DFT results

Compound; Space group; Theory; Result
triclinic C32H36AsClNO4Rh; P1; HSE06; calculated band gap E_g 4.05 eV
orthorhombic La2GeSi3; Fmmm; r2SCAN; "volume-specific absorption cross-section σ_abs/V of a small sphere in H₂O (400–700 nm) 19 μm²/μm³; volume-specific absorption cross-section σ_abs/V of a small sphere in H₂O (700–1350 nm) 4.3 μm²/μm³"